Y2BiO2 in I4/mmm, no. 139 by r2SCAN meta-GGA → crystal density 6.89 g/cm³, E_compound − E_competing phases -62 meV/atom, cohesive energy (E_coh) 6.18 eV atom⁻¹, electronic DOS g(EF) 0.12 per eV per atom
In4SnSe8 in R3m, no. 160 by r2SCAN+rVV10 → crystal density 5.75 g/cm³, E_compound − E_competing phases 12 meV/atom, cohesive energy (E_coh) 3.35 eV atom⁻¹
tricalcium arsenate in R-3m, no. 166 by r2SCAN+rVV10 → crystal density 4.10 g/cm³, E_compound − E_competing phases 11 meV/atom, cohesive energy (E_coh) 5.27 eV atom⁻¹ [measured: Ca3(AsO4)2 (phase not stated): density = 3.62 g/cm³ (298 K, amorphous powder)]
Mo4O11 in Pmc21, no. 26 by r2SCAN+U → crystal density 3.99 g/cm³, E_compound − E_competing phases 9 meV/atom, electronic DOS g(EF) 0.02 per eV per atom
orthoferrite SmFeO3 in Pnma, no. 62 by r2SCAN meta-GGA → crystal density 7.27 g/cm³, E_compound − E_competing phases -15 meV/atom [measured: density = 7.239 g/cm³ (single crystal, X-ray density, X-ray diffraction)]
Hf2CoAs in P21/m, no. 11 by r2SCAN meta-GGA → crystal density 11.91 g/cm³, E_compound − E_competing phases 23 meV/atom, cohesive energy (E_coh) 5.84 eV atom⁻¹, electronic DOS g(EF) 0.51 per eV per atom
Hg2Cd2TeS3 in C2 by r2SCAN+rVV10 → crystal density 6.43 g/cm³, E_compound − E_competing phases 62 meV/atom, cohesive energy (E_coh) 2.42 eV atom⁻¹
inverse spinel magnesium orthostannate in Imma, no. 74 by r2SCAN meta-GGA → crystal density 4.76 g/cm³, E_compound − E_competing phases 10 meV/atom, cohesive energy (E_coh) 5.08 eV atom⁻¹ [measured: Mg2SnO4 (Fd-3m): density = 4.74 g/cm³]
Fe2O(PO4) in C2/c, no. 15 by r2SCAN+U → crystal density 4.11 g/cm³, E_compound − E_competing phases 2 meV/atom [measured: Fe2O(PO4) (Pnma): density = 4.18 g/cm³ (single crystal, direct density measurement)]
TeSe in P1, no. 1 by optB86b-vdW → crystal density 5.94 g/cm³, E_compound − E_competing phases 5 meV/atom
GdRhZn4 in P-6m2 by r2SCAN+rVV10 → crystal density 8.73 g/cm³, E_compound − E_competing phases 31 meV/atom, cohesive energy (E_coh) 3.25 eV atom⁻¹, electronic DOS g(EF) 0.51 per eV per atom
KMgSb in P4/nmm, no. 129 by r2SCAN+rVV10 → crystal density 3.27 g/cm³, E_compound − E_competing phases -128 meV/atom, cohesive energy (E_coh) 2.59 eV atom⁻¹
B31 rhodium silicide by r2SCAN+rVV10 → crystal density 8.02 g/cm³, cohesive energy (E_coh) 6.17 eV atom⁻¹, electronic DOS g(EF) 0.261 per eV per atom [measured: density = 8.071 g/cm³ (MnP type, X-ray density)]
Sr2Bi in I4/mmm, no. 139 by r2SCAN meta-GGA → crystal density 5.38 g/cm³, E_compound − E_competing phases 24 meV/atom, cohesive energy (E_coh) 2.90 eV atom⁻¹, electronic DOS g(EF) 0.30 per eV per atom [measured: density = 5.75 g/cm³ (La2Sb type, X-ray diffraction)]
Ca5Ga2Sb6 in Pbam, no. 55 by r2SCAN+rVV10 → crystal density 4.76 g/cm³, E_compound − E_competing phases -14 meV/atom, cohesive energy (E_coh) 3.53 eV atom⁻¹ [measured: density = 4.7 g/cm³ (orthorhombic, from X-ray cell)]
InTaSe2 in P-6m2 by r2SCAN meta-GGA → crystal density 7.87 g/cm³, E_compound − E_competing phases -11 meV/atom, electronic DOS g(EF) 0.39 per eV per atom
Na3BiO4 in P2/c by r2SCAN meta-GGA → crystal density 5.51 g/cm³, E_compound − E_competing phases -73 meV/atom, cohesive energy (E_coh) 3.63 eV atom⁻¹
Mn3WO6 in R-3, no. 148 by r2SCAN+U → crystal density 6.18 g/cm³, E_compound − E_competing phases 14 meV/atom
Mg3ZnO4 in Cm, no. 8 by r2SCAN meta-GGA → crystal density 3.56 g/cm³, E_compound − E_competing phases 82 meV/atom, cohesive energy (E_coh) 4.80 eV atom⁻¹
MnZn2Ga in P4/mmm, no. 123 by r2SCAN meta-GGA → crystal density 7.59 g/cm³, E_compound − E_competing phases -2 meV/atom, cohesive energy (E_coh) 2.38 eV atom⁻¹, electronic DOS g(EF) 0.31 per eV per atom
Y3Cu2 in Cmmm by r2SCAN meta-GGA → crystal density 5.41 g/cm³, E_compound − E_competing phases 36 meV/atom, cohesive energy (E_coh) 4.19 eV atom⁻¹, electronic DOS g(EF) 0.82 per eV per atom
BaCa2Al2O6 in P21/c, no. 14, ISPIN = 1 by r2SCAN meta-GGA → crystal density 3.84 g/cm³, cohesive energy (E_coh) 5.91 eV atom⁻¹
Ca3PCl3 in Pm-3m, no. 221 by r2SCAN meta-GGA → crystal density 2.33 g/cm³, E_compound − E_competing phases -26 meV/atom, cohesive energy (E_coh) 4.25 eV atom⁻¹
Cu2Cd3P10 in R3m, no. 160 by r2SCAN meta-GGA → crystal density 4.43 g/cm³, E_compound − E_competing phases 1 meV/atom, cohesive energy (E_coh) 3.18 eV atom⁻¹